First-principles data

(001) face of monoclinic HfO2, reconstructed while bare and then modified by replacing O with 2 F at 0.9 per nm², recoil ejection of F from the surface, kick along the outward normal to the F atom, which has 2 F-Hf bonds to the surface and is outermost, 1.06 nm² cell at 0 K | r2SCAN (remark: not checked against measurements) | neutral F removal energy at frozen geometry: 7.38 eV